Calculated properties

Co₂GeHf (P4/mmm, #123) by MACE-MPA-0 (machine-learned potential) -> shear modulus (Hill average) 40.42 GPa, Young's modulus (Hill average) 111.0 GPa, elastic constant C11 165.9 GPa, elastic constant C12 126.7 GPa, elastic constant C13 132.7 GPa, elastic constant C33 209.6 GPa
Hf₂O₈SiSn (Pc, #7), superlattice, 2/2 stacking by SevenNet-l3i5+D3(BJ) (machine-learned potential) -> shear modulus (Hill average) 96.30 GPa, Young's modulus (Hill average) 250.1 GPa, Poisson's ratio (Hill average) 0.299, longitudinal speed of sound in a polycrystal 6.567 km/s, transverse speed of sound in a polycrystal 3.518 km/s, elastic Debye temperature 522.3 K
CdHg₄S₂Te₄Zn (P3m1, #156), superlattice, 1/1 stacking by Stillinger-Weber (force field) -> shear modulus (Hill average) 16.28 GPa, Young's modulus (Hill average) 43.79 GPa, elastic constant C11 63.92 GPa, elastic constant C12 34.42 GPa, elastic constant C13 36.57 GPa, elastic constant C33 85.42 GPa
RbKCl2 (P4/mmm), 1 + 1 superlattice by LDA -> shear modulus (Hill average) 15.30 GPa, Young's modulus (Hill average) 38.82 GPa, Poisson's ratio (Hill average) 0.269, longitudinal speed of sound in a polycrystal 3.901 km/s, transverse speed of sound in a polycrystal 2.195 km/s, elastic Debye temperature 246.8 K [measured: K0.5Rb0.5Cl (alloy, rock salt, Fm-3m): shear modulus = 8.34 GPa (300 K, Hill average from single-crystal constants, resonance), Poisson's ratio = 0.288 (300 K, Hill average from single-crystal constants, resonance), longitudinal speed of sound = 3.393 km/s (300 K, Hill average from single-crystal constants, resonance), transverse speed of sound = 1.851 km/s (300 K, Hill average from single-crystal constants, resonance), Debye temperature = 191 K (300 K, from elastic constants, Hill average from single-crystal constants, resonance)]
Co₂FeNi (P3m1, #156) by MEAM (force field) -> shear modulus (Hill average) 80.85 GPa, Young's modulus (Hill average) 213.6 GPa, elastic constant C11 314.3 GPa, elastic constant C12 150.1 GPa, elastic constant C13 130.2 GPa, elastic constant C33 341.7 GPa
Al₂AsBInPSb₂ (Pmm2, #25), superlattice, 1/1 stacking by MACE-MPA-0 (machine-learned potential) -> shear modulus (Hill average) 25.17 GPa, Young's modulus (Hill average) 66.67 GPa, highest zone-centre vibration of the computed cell 478.1 cm⁻¹
Cd₂CsHg₂K₃Sb₄ (P2/m, #10), superlattice, 2/2 stacking by PET-MAD-S 1.6+D3(BJ) (machine-learned potential) -> shear modulus (Hill average) 17.66 GPa, Young's modulus (Hill average) 42.90 GPa
IrNi (Pmmn, #59), superlattice, 2/2 stacking by PET-OMat-S (machine-learned potential) -> shear modulus (Hill average) 127.3 GPa, Young's modulus (Hill average) 328.8 GPa, Poisson's ratio (Hill average) 0.291, longitudinal speed of sound in a polycrystal 5.152 km/s, transverse speed of sound in a polycrystal 2.796 km/s, elastic Debye temperature 397.2 K
Gd₂LaO₆Y (P3m1, #156), superlattice, 1/1 stacking by SevenNet-l3i5 (machine-learned potential) -> shear modulus (Hill average) 33.99 GPa, Young's modulus (Hill average) 93.65 GPa, elastic constant C11 213.5 GPa, elastic constant C12 131.4 GPa, elastic constant C13 87.07 GPa, elastic constant C33 149.1 GPa
Co₃FeNi₃Ru (P4̄m2, #115), superlattice, 1/1 stacking by PET-OMat-S (machine-learned potential) -> shear modulus (Hill average) 87.27 GPa, Young's modulus (Hill average) 224.7 GPa, elastic constant C11 236.1 GPa, elastic constant C12 139.7 GPa, elastic constant C13 146.7 GPa, elastic constant C33 248.2 GPa
AlGaIn₄N₆ (Pc, #7), superlattice, 2/2 stacking by PET-OMAD-S+D3(BJ) (machine-learned potential) -> shear modulus (Hill average) 59.47 GPa, Young's modulus (Hill average) 157.9 GPa
CSeTiZn (Pmm2, #25) by PET-MAD-S 1.6 (machine-learned potential) -> shear modulus (Hill average) 32.89 GPa, Young's modulus (Hill average) 88.36 GPa, highest zone-centre vibration of the computed cell 565.4 cm⁻¹